DFT results

Task: estimate the DFT (r2SCAN) result for S substituting for Co at the Σ9 (221)[1-10] symmetric tilt grain boundary in fluorite CoSi2 (substituting for Co 1.4 Å from the boundary plane, one solute atom per 1.27 nm²) (remark: not checked against measurements).
Answer: E_seg relative to a substitutional site in bulk CoSi2 (negative if bound) 0.29 eV

Task: estimate the DFT (r2SCAN) result for Ti_Si at the CoSi2(111) (Si-terminated)/TaN(0001) (WC-type, Ta-terminated) coincidence interface (substituting on the most compressed Si site, one solute atom per 0.86 nm², matched at 7:12 surface cells, rotated by 10.9°, TaN strained by -2.2% and -2.2%) (remark: not checked against measurements; an idealized interface, with no sites tried inside the TaN; the solute relaxes over 1 Å off that site).
Answer: E_seg relative to a substitutional site in bulk CoSi2 (negative if bound) -0.02 eV